Computed values

Al₄Sb₃As (P4̄3m, cubic), P incorporated on the Al sublattice, chemically ordered alloy by DD-RSH-CAM -> zero phonon line (electron capture at charge +1) 0.81 eV, relaxation energy (electron capture at charge +1) 0.16 eV, mean phonon energy (electron capture at charge +1) 22 meV, lower bound on the Huang Rhys factor (electron capture at charge +1) 7.2, classical barrier to nonradiative capture (electron capture at charge +1) 0.65 eV, emission peak if radiative (electron capture at charge +1) 0.65 eV
AlGa₇As₈ (F4̄3m, cubic), interstitial Ti, chemically ordered alloy by r2SCAN with HSE06 band edges (remark: a lower state may be missing) -> zero phonon line (electron capture at charge +2) 1.00 eV, relaxation energy (electron capture at charge +2) 0.11 eV, mean phonon energy (electron capture at charge +2) 25 meV, lower bound on the Huang Rhys factor (electron capture at charge +2) 4.3, classical barrier to nonradiative capture (electron capture at charge +2) 1.81 eV, emission width at 300 K (electron capture at charge +2) 0.18 eV
InAl7N8 (Cm), Ce on In's site, an ordered alloy by r2SCAN with HSE06 band edges (remark: not checked against measurements) -> zero phonon line (hole capture at charge 0) 2.96 eV, relaxation energy (hole capture at charge 0) 0.54 eV, mean phonon energy (hole capture at charge 0) 85 meV, lower bound on the Huang Rhys factor (hole capture at charge 0) 6.3, classical barrier to nonradiative capture (hole capture at charge 0) 2.72 eV, emission width at 300 K (hole capture at charge 0) 0.52 eV
Al₃GaP₄ (P4̄3m, cubic), interstitial Fe, chemically ordered alloy by HSE06 (remark: a lower state may be missing; this method missed its lab check on levels) -> zero phonon line (electron capture at charge +2) 1.67 eV, relaxation energy (electron capture at charge +2) 0.15 eV, emission peak if radiative (electron capture at charge +2) 1.52 eV, emission width at 300 K (electron capture at charge +2) 0.23 eV
LiNbO3-type lithium metatantalate, Re incorporated on the Ta sublattice by r2SCAN with HSE06 band edges -> zero phonon line (hole capture at charge +1) 2.92 eV, relaxation energy (hole capture at charge +1) 0.93 eV, mean phonon energy (hole capture at charge +1) 84 meV, lower bound on the Huang Rhys factor (hole capture at charge +1) 11.1, classical barrier to nonradiative capture (hole capture at charge +1) 1.06 eV, emission width at 300 K (hole capture at charge +1) 0.68 eV
wurtzite BeO (P63mc), Na on Be's site by r2SCAN with HSE06 band edges + a polaron self-interaction correction (remark: this method missed its lab check on levels) -> zero phonon line (electron capture at charge 0) 7.35 eV, relaxation energy (electron capture at charge 0) 1.36 eV, mean phonon energy (electron capture at charge 0) 107 meV, lower bound on the Huang Rhys factor (electron capture at charge 0) 12.7, classical barrier to nonradiative capture (electron capture at charge 0) 6.61 eV, emission width at 300 K (electron capture at charge 0) 0.91 eV
zinc-blende GaP (F-43m), Pd on Ga's site by HSE06 -> zero phonon line (hole capture at charge -2) 1.48 eV, relaxation energy (hole capture at charge -2) 0.21 eV, mean phonon energy (hole capture at charge -2) 29 meV, lower bound on the Huang Rhys factor (hole capture at charge -2) 7.5, classical barrier to nonradiative capture (hole capture at charge -2) 1.86 eV, emission peak if radiative (hole capture at charge -2) 1.26 eV
InAl3As4 (P-43m), interstitial Ta, an ordered alloy by r2SCAN with HSE06 band edges (remark: a lower state may be missing) -> zero phonon line (hole capture at charge +1) 1.10 eV, relaxation energy (hole capture at charge +1) 0.18 eV, mean phonon energy (hole capture at charge +1) 30 meV, lower bound on the Huang Rhys factor (hole capture at charge +1) 6.1, classical barrier to nonradiative capture (hole capture at charge +1) 1.16 eV, emission width at 300 K (hole capture at charge +1) 0.24 eV
trigonal tellurium (P3₁21, trigonal), interstitial B by DD-RSH-CAM (remark: an unsure finite-size correction; a lower state may be missing; a charge may not be stable; this method missed its lab check on levels) -> zero phonon line (electron capture at charge +1) 0.22 eV, classical barrier to nonradiative capture (electron capture at charge +1) 0.04 eV
hexagonal germanium oxide, vanadium incorporated on the Ge sublattice by r2SCAN with HSE06 band edges (remark: this method missed its lab check on levels) -> zero phonon line (hole capture at charge 0) 3.67 eV, relaxation energy (hole capture at charge 0) 1.00 eV, mean phonon energy (hole capture at charge 0) 93 meV, lower bound on the Huang Rhys factor (hole capture at charge 0) 10.8, classical barrier to nonradiative capture (hole capture at charge 0) 1.78 eV, emission width at 300 K (hole capture at charge 0) 0.74 eV
Al₂SbAs (P4̄m2, tetragonal), interstitial W, chemically ordered alloy by HSE06 (remark: a lower state may be missing; this method missed its lab check on levels) -> zero phonon line (hole capture at charge 0) 0.90 eV, relaxation energy (hole capture at charge 0) 0.12 eV, mean phonon energy (hole capture at charge 0) 35 meV, lower bound on the Huang Rhys factor (hole capture at charge 0) 3.3, classical barrier to nonradiative capture (hole capture at charge 0) 1.30 eV, emission peak if radiative (hole capture at charge 0) 0.78 eV
MgZnSe2 (P-4m2), Cr on Mg's site, an ordered alloy by HSE06 (remark: this method missed its lab check on levels) -> zero phonon line (electron capture at charge +1) 2.19 eV, relaxation energy (electron capture at charge +1) 0.44 eV, mean phonon energy (electron capture at charge +1) 25 meV, lower bound on the Huang Rhys factor (electron capture at charge +1) 17.4, classical barrier to nonradiative capture (electron capture at charge +1) 1.73 eV, emission peak if radiative (electron capture at charge +1) 1.75 eV
hexagonal lanthanum(III) oxide, Fe incorporated on the La sublattice by HSE06 (remark: this method missed its lab check on levels) -> zero phonon line (hole capture at charge -1) 3.12 eV, relaxation energy (hole capture at charge -1) 1.79 eV, mean phonon energy (hole capture at charge -1) 43 meV, lower bound on the Huang Rhys factor (hole capture at charge -1) 41.9, classical barrier to nonradiative capture (hole capture at charge -1) 0.25 eV, emission peak if radiative (hole capture at charge -1) 1.34 eV
orthorhombic antimony(III) selenide, vanadium incorporated on the Sb sublattice, substitutional on Wyckoff letter c (multiplicity 4), selenium coordination number 5, mean neighbour distance 2.84 Å by r2SCAN+rVV10 with HSE06 band edges (remark: this method missed its lab check on levels) -> zero phonon line (hole capture at charge -1) 0.83 eV, relaxation energy (hole capture at charge -1) 0.20 eV, mean phonon energy (hole capture at charge -1) 21 meV, lower bound on the Huang Rhys factor (hole capture at charge -1) 9.3, classical barrier to nonradiative capture (hole capture at charge -1) 0.50 eV, emission width at 300 K (hole capture at charge -1) 0.25 eV
AlInP₂ (P4̄m2, tetragonal), vanadium incorporated on the Al sublattice by HSE06 (remark: this method missed its lab check on levels) -> zero phonon line (hole capture at charge -1) 1.54 eV, relaxation energy (hole capture at charge -1) 0.24 eV, mean phonon energy (hole capture at charge -1) 33 meV, lower bound on the Huang Rhys factor (hole capture at charge -1) 7.2, classical barrier to nonradiative capture (hole capture at charge -1) 1.79 eV, emission peak if radiative (hole capture at charge -1) 1.30 eV
galena (lead sulphide), Pd incorporated on the Pb sublattice by r2SCAN+rVV10 with HSE06 band edges (remark: this method missed its lab check on levels) -> zero phonon line (hole capture at charge -1) 0.46 eV
Al₃InP₄ (P4̄3m, cubic), Sr incorporated on the In sublattice, chemically ordered alloy by r2SCAN with HSE06 band edges + a polaron self-interaction correction (remark: this method missed its lab check on levels) -> zero phonon line (electron capture at charge 0) 1.61 eV, relaxation energy (electron capture at charge 0) 0.25 eV, mean phonon energy (electron capture at charge 0) 33 meV, lower bound on the Huang Rhys factor (electron capture at charge 0) 7.5, classical barrier to nonradiative capture (electron capture at charge 0) 1.83 eV, emission width at 300 K (electron capture at charge 0) 0.29 eV
α-gallia (R3̄c, rhombohedral), Ir incorporated on the Ga sublattice by DD-RSH-CAM -> zero phonon line (hole capture at charge 0) 3.10 eV, relaxation energy (hole capture at charge 0) 0.87 eV, mean phonon energy (hole capture at charge 0) 76 meV, lower bound on the Huang Rhys factor (hole capture at charge 0) 11.4, classical barrier to nonradiative capture (hole capture at charge 0) 1.43 eV, emission peak if radiative (hole capture at charge 0) 2.23 eV
CdMg₃Te₄ (P4̄3m, cubic), O incorporated on the Te sublattice, chemically ordered alloy by r2SCAN+rVV10 with HSE06 band edges (remark: may be too deep; a charge may not be stable) -> zero phonon line (hole capture at charge -1) 2.50 eV, relaxation energy (hole capture at charge -1) 0.68 eV, mean phonon energy (hole capture at charge -1) 24 meV, classical barrier to nonradiative capture (hole capture at charge -1) 1.23 eV, emission width at 300 K (hole capture at charge -1) 0.46 eV
Si₂CN₄ (silicon carbodiimide nitride) (Aea2, orthorhombic), Sb incorporated on the C sublattice by DD-RSH-CAM (remark: this method missed its lab check on levels) -> zero phonon line (electron capture at charge 0) 4.39 eV, relaxation energy (electron capture at charge 0) 0.77 eV, mean phonon energy (electron capture at charge 0) 96 meV, lower bound on the Huang Rhys factor (electron capture at charge 0) 8.0, classical barrier to nonradiative capture (electron capture at charge 0) 4.29 eV, emission peak if radiative (electron capture at charge 0) 3.63 eV
Al₈SbAs₇ (F4̄3m, cubic), interstitial Ta, chemically ordered alloy by DD-RSH-CAM (remark: a lower state may be missing; this method missed its lab check on levels) -> zero phonon line (hole capture at charge +1) 0.96 eV, relaxation energy (hole capture at charge +1) 0.15 eV, mean phonon energy (hole capture at charge +1) 40 meV, lower bound on the Huang Rhys factor (hole capture at charge +1) 3.7, classical barrier to nonradiative capture (hole capture at charge +1) 1.11 eV, emission peak if radiative (hole capture at charge +1) 0.81 eV
luzonite AlGa₃As₄, interstitial Pd, chemically ordered alloy by DD-RSH-CAM (remark: a lower state may be missing; this method missed its lab check on levels) -> zero phonon line (electron capture at charge +1) 1.71 eV, relaxation energy (electron capture at charge +1) 0.14 eV, mean phonon energy (electron capture at charge +1) 30 meV, classical barrier to nonradiative capture (electron capture at charge +1) 4.51 eV, emission peak if radiative (electron capture at charge +1) 1.58 eV, emission width at 300 K (electron capture at charge +1) 0.21 eV
ZnMgO₂ (Pmc2₁, orthorhombic), Pt incorporated on the Mg sublattice, chemically ordered alloy by DD-RSH-CAM -> zero phonon line (hole capture at charge 0) 3.38 eV, relaxation energy (hole capture at charge 0) 1.04 eV, mean phonon energy (hole capture at charge 0) 61 meV, lower bound on the Huang Rhys factor (hole capture at charge 0) 17.2, classical barrier to nonradiative capture (hole capture at charge 0) 1.30 eV, emission peak if radiative (hole capture at charge 0) 2.33 eV